Simulation summary

Crystal; Space group; Case; Functional; Remark; Result
tetragonal Sc₄AuGa₃; P4/mmm, No. 123; Pt_{Au} center, 1 in 4; DFT (PBEsol); -; density of states within about 0.4 eV of the Fermi level 0.649 states/eV per atom
(101) tetragonal Ti₅GaSb₂ surface; I4/mcm, No. 140; 6.9 Å film; DFT (PBEsol); -; work function 3.8 eV
SrHSBr; P63mc; -; DFT-LDA; doubtful: it includes the strain energy of another functional's geometry; energy of formation -1.5 eV per atom
trigonal RbNaHgF₆; P312, No. 149; -; r2SCAN+SOC; -; volume 19 Å³ per atom
(100) tetragonal TiFe₂Al₅ surface; I4/mmm, No. 139; 9.8 Å film; HSE06 hybrid DFT; -; calculated band gap 0.0 eV
orthorhombic Zr₄VMo₅Ir₂; Amm2, No. 38; -; PET-OMAD-S (machine-learned potential); -; bulk modulus 190 GPa
LaSc2Al3; P4/mmm; (110) surface, 4.9 Å film; DFT-LDA; doubtful: it includes the strain energy of another functional's geometry; surface energy 1.3 J/m²
rhombohedral GeI₂; R3̄m, No. 166; freestanding sheet, 3 layers; r2SCAN+rVV10; -; mean electron mass 0.23 electron masses
(001) tetragonal MnSi₂ surface; I4/mmm, No. 139; 11.0 Å film; HISS; -; "density of states within about 0.2 eV of the Fermi level 0.175 states/eV per atom; spin polarisation near the Fermi level -23.27 %; largest spin moment on one atom 3.006 μB"
monoclinic Na₄NiPdCr₂F₁₄; C2/m, No. 12; -; LDA+U; -; largest spin moment on one atom 2.410 μB
delafossite LaCuO2; R-3m; Se substituting for Cu, 1 in 8; HSE06 hybrid DFT; doubtful: the result may have an error that comes from the set-up or the analysis; largest spin moment on one atom 0.400 μB
(110) tetragonal Mg₃TiNi₄ surface; P4/mmm, No. 123; 10.5 Å film; HISS; -; calculated band gap 0.0 eV
Sr3PtSn3; P-1; Sb substituting for Sn (next to 1 Pt and 1 Sn), 1 in 12; HSE06 hybrid DFT; -; density of states within about 0.4 eV of the Fermi level 0.323 states/eV per atom
trigonal Y₅As₃; P3̄1m, No. 162; Pb_{As} center, 1 in 18; AM05; -; density of states within about 0.4 eV of the Fermi level 0.730 states/eV per atom
YSc2N; R-3m; (11-20) surface, 4.9 Å film; SevenNet-0 (machine-learned potential); -; surface energy 1.1 J/m²
(110) tetragonal TaPt₂ surface; I4/mmm, No. 139; 11.9 Å film; AM05; -; work function 4.6 eV